DFT (PBEsol) predicts that Li2MnSnSe4 [I-4, tetragonal] has a direction-averaged hole mass mh (harmonic mean) of 1.467 m_0 and a largest single-site spin moment (m_max) of 4.121 μB.
DFT (PBEsol) gives SrCu2O2 [I41/amd] (+3% biaxial strain in the (100) plane, other dimensions held) (remark: doubtful) a mean in-plane stress σ∥ (positive = tensile) of 5.902 GPa.
r2SCAN+SOC gives ordered TaW0.8Mo0.2 [P4/mmm, tetragonal] (+1.5% [110] uniaxial strain) a calculated E_gap of 0.0 eV.
DFT (PBEsol) predicts that HfCo4Ge3 [I4/mmm, tetragonal] has a speed of sound (shear waves, polycrystal) of 2.333 km s⁻¹ and a θD from elastic constants of 337.3 K.